DFT results

r2SCAN+U run on cubic Ni2GeO4 (Fd-3m, no. 227) finished: free path beyond which half of the heat is carried at 300 K by the Boltzmann equation in r2SCAN+U = 183.3 nm, share of the heat-carrying phonons' scattering that is by four-phonon collisions at 300 K by the Boltzmann equation in r2SCAN+U = 2.9 %, rise in the lattice thermal conductivity in r2SCAN+U at 300 K with one isotope of each element = 3.38 %
r2SCAN+U run on Gd2MoO6 (C2/c) finished: free path beyond which half of the heat is carried at 300 K by the Boltzmann equation in r2SCAN+U = 26.2 nm, share of the heat-carrying phonons' scattering that is by four-phonon collisions at 300 K by the Boltzmann equation in r2SCAN+U = 4.7 %, rise in the lattice thermal conductivity in r2SCAN+U at 300 K with one isotope of each element = 0.35 %
r2SCAN+U run on trilayer nickelate La4Ni3O8 finished: free path beyond which half of the heat is carried at 300 K by the Boltzmann equation in r2SCAN+U = 14.2 nm, share of the heat-carrying phonons' scattering that is by four-phonon collisions at 300 K by the Boltzmann equation in r2SCAN+U = 9.0 %
r2SCAN+U run on orthorhombic NiSeO4 (Cmcm, no. 63) finished: free path beyond which half of the heat is carried at 300 K by the Boltzmann equation in r2SCAN+U = 38.3 nm, share of the heat-carrying phonons' scattering that is by four-phonon collisions at 300 K by the Boltzmann equation in r2SCAN+U = 4.1 %, share of the lattice thermal conductivity in r2SCAN+U at 300 K that is left in grains of 50 nm = 53.9 %
r2SCAN+U run on tetragonal SrCaCu2O4 (P4/mmm, no. 123) finished: free path beyond which half of the heat is carried at 300 K by the Boltzmann equation in r2SCAN+U = 11.3 nm, share of the heat-carrying phonons' scattering that is by four-phonon collisions at 300 K by the Boltzmann equation in r2SCAN+U = 8.6 %, share of the lattice thermal conductivity in r2SCAN+U at 300 K that is left in grains of 50 nm = 67.5 %
r2SCAN+U run on monoclinic FeV2O6 (C2/c, no. 15) finished: free path beyond which half of the heat is carried at 300 K by the Boltzmann equation in r2SCAN+U = 4.2 nm, share of the heat-carrying phonons' scattering that is by four-phonon collisions at 300 K by the Boltzmann equation in r2SCAN+U = 21.8 %
r2SCAN+U run on triclinic AgCoF6 (P-1, no. 2) finished: free path beyond which half of the heat is carried at 300 K by the Boltzmann equation in r2SCAN+U = 16.0 nm, share of the heat-carrying phonons' scattering that is by four-phonon collisions at 300 K by the Boltzmann equation in r2SCAN+U = 16.0 %
r2SCAN+U run on tetragonal ZrWO4 (I4_1/amd, no. 141) finished: free path beyond which half of the heat is carried at 300 K by the Boltzmann equation in r2SCAN+U = 30.1 nm, share of the heat-carrying phonons' scattering that is by four-phonon collisions at 300 K by the Boltzmann equation in r2SCAN+U = 3.6 %, rise in the lattice thermal conductivity in r2SCAN+U at 300 K with one isotope of each element = 0.49 %
r2SCAN+U run on Cr2UO6 (P-31m) finished: free path beyond which half of the heat is carried at 300 K by the Boltzmann equation in r2SCAN+U = 96.2 nm, share of the heat-carrying phonons' scattering that is by four-phonon collisions at 300 K by the Boltzmann equation in r2SCAN+U = 1.9 %
r2SCAN+U run on monoclinic NiTeO4 (P2_1/c, no. 14) finished: free path beyond which half of the heat is carried at 300 K by the Boltzmann equation in r2SCAN+U = 56.2 nm, share of the heat-carrying phonons' scattering that is by four-phonon collisions at 300 K by the Boltzmann equation in r2SCAN+U = 4.0 %
r2SCAN+U run on triclinic Mn5OF11 (P1, no. 1) finished: free path beyond which half of the heat is carried at 300 K by the Boltzmann equation in r2SCAN+U = 11.7 nm, share of the heat-carrying phonons' scattering that is by four-phonon collisions at 300 K by the Boltzmann equation in r2SCAN+U = 14.2 %
r2SCAN+U run on double perovskite Ho2NiMnO6 finished: free path beyond which half of the heat is carried at 300 K by the Boltzmann equation in r2SCAN+U = 72.6 nm, share of the heat-carrying phonons' scattering that is by four-phonon collisions at 300 K by the Boltzmann equation in r2SCAN+U = 7.2 %
r2SCAN+U run on inverse spinel NiFe2O4 (Imma, no. 74) finished: free path beyond which half of the heat is carried at 300 K by the Boltzmann equation in r2SCAN+U = 175.5 nm, share of the heat-carrying phonons' scattering that is by four-phonon collisions at 300 K by the Boltzmann equation in r2SCAN+U = 3.7 %, rise in the lattice thermal conductivity in r2SCAN+U at 300 K with one isotope of each element = 1.0 %
r2SCAN+U run on tetragonal Mn3O4 (I4_1/amd, no. 141) finished: free path beyond which half of the heat is carried at 300 K by the Boltzmann equation in r2SCAN+U = 59.4 nm, share of the heat-carrying phonons' scattering that is by four-phonon collisions at 300 K by the Boltzmann equation in r2SCAN+U = 5.2 %
r2SCAN+U run on infinite-layer SrFeO2 finished: free path beyond which half of the heat is carried at 300 K by the Boltzmann equation in r2SCAN+U = 9.3 nm, share of the heat-carrying phonons' scattering that is by four-phonon collisions at 300 K by the Boltzmann equation in r2SCAN+U = 8.1 %
r2SCAN+U run on triclinic CuWO4 finished: free path beyond which half of the heat is carried at 300 K by the Boltzmann equation in r2SCAN+U = 31.6 nm, share of the heat-carrying phonons' scattering that is by four-phonon collisions at 300 K by the Boltzmann equation in r2SCAN+U = 12.0 %
r2SCAN+U run on triclinic Co2P3O10 (P-1, no. 2) finished: free path beyond which half of the heat is carried at 300 K by the Boltzmann equation in r2SCAN+U = 10.7 nm, share of the heat-carrying phonons' scattering that is by four-phonon collisions at 300 K by the Boltzmann equation in r2SCAN+U = 26.8 %
r2SCAN+U run on monoclinic Sr2VCl6 (P2_1/c, no. 14) finished: free path beyond which half of the heat is carried at 300 K by the Boltzmann equation in r2SCAN+U = 15.6 nm, share of the heat-carrying phonons' scattering that is by four-phonon collisions at 300 K by the Boltzmann equation in r2SCAN+U = 9.7 %
r2SCAN+U run on orthorhombic InMoO4 (Cmmm, no. 65) finished: free path beyond which half of the heat is carried at 300 K by the Boltzmann equation in r2SCAN+U = 19.4 nm, share of the heat-carrying phonons' scattering that is by four-phonon collisions at 300 K by the Boltzmann equation in r2SCAN+U = 10.2 %
r2SCAN+U run on monoclinic ScV2O6 (Cm, no. 8) finished: free path beyond which half of the heat is carried at 300 K by the Boltzmann equation in r2SCAN+U = 7.0 nm, share of the heat-carrying phonons' scattering that is by four-phonon collisions at 300 K by the Boltzmann equation in r2SCAN+U = 12.4 %
r2SCAN+U run on triclinic FeVMoO7 (P-1, no. 2) finished: free path beyond which half of the heat is carried at 300 K by the Boltzmann equation in r2SCAN+U = 1.8 nm, share of the heat-carrying phonons' scattering that is by four-phonon collisions at 300 K by the Boltzmann equation in r2SCAN+U = 36.0 %
r2SCAN+U run on orthorhombic Ti2VO4 (Fdd2, no. 43) finished: free path beyond which half of the heat is carried at 300 K by the Boltzmann equation in r2SCAN+U = 40.3 nm, share of the heat-carrying phonons' scattering that is by four-phonon collisions at 300 K by the Boltzmann equation in r2SCAN+U = 3.0 %, share of the lattice thermal conductivity in r2SCAN+U at 300 K that is left in grains of 50 nm = 53.7 %
r2SCAN+U run on triclinic Fe2B2O5 (P-1, no. 2) finished: free path beyond which half of the heat is carried at 300 K by the Boltzmann equation in r2SCAN+U = 22.4 nm, share of the heat-carrying phonons' scattering that is by four-phonon collisions at 300 K by the Boltzmann equation in r2SCAN+U = 11.0 %
r2SCAN+U run on MnGeO3 ilmenite finished: free path beyond which half of the heat is carried at 300 K by the Boltzmann equation in r2SCAN+U = 56.0 nm, share of the heat-carrying phonons' scattering that is by four-phonon collisions at 300 K by the Boltzmann equation in r2SCAN+U = 6.0 %
r2SCAN+U run on orthorhombic LiVSiO4 (Cmcm, no. 63) finished: free path beyond which half of the heat is carried at 300 K by the Boltzmann equation in r2SCAN+U = 49.9 nm, share of the heat-carrying phonons' scattering that is by four-phonon collisions at 300 K by the Boltzmann equation in r2SCAN+U = 5.2 %
r2SCAN+U run on monoclinic Ni2Te3O8 (C2/c, no. 15) finished: free path beyond which half of the heat is carried at 300 K by the Boltzmann equation in r2SCAN+U = 37.4 nm, share of the heat-carrying phonons' scattering that is by four-phonon collisions at 300 K by the Boltzmann equation in r2SCAN+U = 6.0 %
r2SCAN+U run on 2H-AgFeO2 (P63/mmc) finished: free path beyond which half of the heat is carried at 300 K by the Boltzmann equation in r2SCAN+U = 58.2 nm, share of the heat-carrying phonons' scattering that is by four-phonon collisions at 300 K by the Boltzmann equation in r2SCAN+U = 15.4 %
r2SCAN+U run on Ba2GdCu3O6 (P4/mmm) finished: free path beyond which half of the heat is carried at 300 K by the Boltzmann equation in r2SCAN+U = 13.9 nm, share of the heat-carrying phonons' scattering that is by four-phonon collisions at 300 K by the Boltzmann equation in r2SCAN+U = 9.0 %
r2SCAN+U run on orthorhombic CaV2O5 (Pmmn, no. 59) finished: free path beyond which half of the heat is carried at 300 K by the Boltzmann equation in r2SCAN+U = 13.7 nm, share of the heat-carrying phonons' scattering that is by four-phonon collisions at 300 K by the Boltzmann equation in r2SCAN+U = 7.5 %
r2SCAN+U run on monoclinic Cu3V2O8 (P2_1/c, no. 14) finished: free path beyond which half of the heat is carried at 300 K by the Boltzmann equation in r2SCAN+U = 51.8 nm, share of the heat-carrying phonons' scattering that is by four-phonon collisions at 300 K by the Boltzmann equation in r2SCAN+U = 11.2 %
r2SCAN+U run on rhombohedral NiSnO3 (R-3, no. 148) finished: free path beyond which half of the heat is carried at 300 K by the Boltzmann equation in r2SCAN+U = 108.3 nm, share of the heat-carrying phonons' scattering that is by four-phonon collisions at 300 K by the Boltzmann equation in r2SCAN+U = 3.0 %
r2SCAN+U run on orthorhombic Ca2MoO4 (Pbca, no. 61) finished: free path beyond which half of the heat is carried at 300 K by the Boltzmann equation in r2SCAN+U = 29.2 nm, share of the heat-carrying phonons' scattering that is by four-phonon collisions at 300 K by the Boltzmann equation in r2SCAN+U = 4.9 %